Calculated properties

- spinel CdAl2O4 in Fd-3m, temperature: 300, carriers: holes, doping: 19: r2SCAN's bands with HSE06's correction to the gap (with spin-orbit coupling) calculated band gap with spin-orbit coupling 4.50 eV